First-principles data

Crystal, Space group, System, Functional, Remark, Result
CdSiP2, I-42d, -, DFT (r2SCAN), -, V/N 21 Å3/atom
CaLiZrIn, F-43m, -, optB88-vdW, without LO-TO splitting, highest phonon wavenumber at q = 0 (without LO–TO splitting) 287 cm-1
Hf3TeSe5, P31m, -, GAM, -, calculated smallest direct gap 1.166 eV
RbLiH2Cl4, I422, -, DFT (r2SCAN), -, theoretical density 2.170 g/cm^3; mean NN distance 1.970 Å; length of lattice vector a 6.864 Å; c 7.673 Å; mean distance between the lithium site and the 8 closest atoms 3.214 Å
Ge2STe, Cm, biaxially strained by +1.5% in the (100) plane, B3PW91, -, calculated smallest direct gap 1.282 eV
lanthanum orthoarsenate, I4_1/amd, -, hybrid DFT (HSE06), -, V/N 15 Å3/atom
Li3Ag2AuAt6, P31m, -, hybrid DFT (HSE06), -, calculated energy gap 1.8 eV
Cs2LaBiS4, P2/m, lattice fixed to that of Cs2LaBiSe4, vdW-DF-cx, -, calculated smallest direct gap 2.009 eV
MnFeIrSn, Pmmm, -, PBEsol+DMFT, -, long-time d-shell moment in the paramagnet (maximum over sites) 3.323 μ_B; largest instantaneous d-shell moment m_inst 3.524 μ_B
NiAuIn2, P-3m1, -, DFT-PBEsol, -, V/N 19 Å3/atom
diyttrium tritelluride, R-3c, -, DFT-PBEsol, -, "minimum optical phonon frequency ω_min at the Γ point (imaginary modes negative) 36.88 cm-1; lattice thermal conductivity at room temperature, averaged over x, y and z 1.880 W/(m K); 300 K lattice thermal conductivity (LTC) transverse to the c axis 1.439 W/(m K); c-axis lattice thermal conductivity at room temperature 2.762 W/(m K); directionally averaged lattice thermal conductivity at room temperature without isotope scattering 1.890 W/(m K)"
AgAuCl4, C2/c, -, r²SCAN+D3(BJ)-ATM+SOC, -, ΔE_f -0.6 eV atom⁻¹
HfZr3O8, P1, -, HSE06+BSE, -, lowest direct exciton binding energy 0.534 eV; energy of the first bright exciton 5.234 eV; RI at 589 nm (incl. excitons) 2.321
NaBaLaCl6, P3, -, WC, -, calculated smallest direct gap 4.021 eV
ZrAu2Al, Fm-3m, -, DFT (LDA), -, N(E) within ~0.2 eV of E_F 0.332 states/eV per atom; Fermi velocity averaged over the Fermi surface 7.074 10⁵ m/s
Cs2KZrOCl5, I4mm, -, DFT-PBEsol, -, minimum optical phonon frequency ω_min at the Γ point (imaginary modes negative) -44.09 cm-1; direction-averaged optical dielectric constant 2.830; isotropically averaged refractive index n(λ → ∞) 1.682; Δn (n_e − n_o) -0.013
TaNbSiGe, Pmm2, -, DFT-PBEsol, -, "ν (Hill average) 0.361; speed of sound (longitudinal, polycrystalline) 5.121 km/s; v_t (polycrystal) 2.388 km/s; θ_D^el 317.0 K"
Al4GeAs2Se, I-42m, -, AK13, -, electron effective mass m* 0.44 m0
Nb2V3Fe, R-3m, -, hybrid DFT (HSE06), -, modulus of rigidity (Hill average) 87.52 GPa; modulus of elasticity (Hill average) 232.7 GPa; elastic modulus C11 333.6 GPa; elastic modulus C12 154.8 GPa; elastic modulus C13 179.1 GPa; elastic modulus C33 356.1 GPa
BaZnBO3F, P-6, biaxially strained by +3% in the (11-20) plane, DFT (r2SCAN), -, minimum optical phonon frequency ω_min at the Γ point (imaginary modes negative) 102.1 cm-1; direction-averaged optical dielectric constant 2.866; isotropically averaged refractive index n(λ → ∞) 1.693
Sc3PdGa2, P4/mmm, -, PET-OMat-S (machine-learned potential), -, minimum optical phonon frequency ω_min at the Γ point (imaginary modes negative) 85.80 cm-1
oxygen, Cmcm, under 3 GPa pressure, HSE06+D3, -, calculated smallest direct gap 2.085 eV
LaYTl2S4, P2/m, biaxially strained by +1.6% in the (001) plane, DFT-PBEsol, -, energy relative to the unstrained structure 3.483 meV atom⁻¹; mean in-plane stress (negative in compression) 1.295 GPa
Ag2ZnPbSe4, I-4, lattice fixed to that of Ag2ZnGeSe4, HISS+SOC, -, calculated energy gap 0.6 eV
Mg3Ir2Cu, Cmmm, -, mBEEF, -, N(E) within ~0.2 eV of E_F 0.231 states/eV per atom
Au5Cu, P4/mmm, -, MACE-MPA-0 (machine-learned potential), -, minimum optical phonon frequency ω_min at the Γ point (imaginary modes negative) 35.81 cm-1
Al3N2P, P31m, -, DFT (r2SCAN), -, calculated energy gap 1.9 eV
Mo2Si, P4/nmm, -, BEEF-vdW, -, N(E) within ~0.2 eV of E_F 0.776 states/eV per atom
ScGa2Al3, P-4m2, -, HISS, -, minimum optical phonon frequency ω_min at the Γ point (imaginary modes negative) 79.11 cm-1
Ti2W2CN, I-4m2, -, DFT (r2SCAN), doubtful, "ρ_ab (phonon-limited, 300 K) 144.9 micro-ohm cm; phonon contribution to the c-axis resistivity at room temperature 276.1 micro-ohm cm; electron-phonon interaction constant lambda 1.416; electron mean free path at room temperature 1.043 nm"
Cd2HgZnTe4, P3m1, -, HISS, -, calculated smallest direct gap 1.338 eV; hole effective mass (harmonic mean over directions) 0.226 m0; modulus of rigidity (Hill average) 17.79 GPa; modulus of elasticity (Hill average) 47.12 GPa; elastic modulus C11 68.38 GPa; elastic modulus C12 34.46 GPa
Ba2CdTeO6, Fm-3m, -, MACE-MPA-0 (machine-learned potential), -, V/N 15 Å3/atom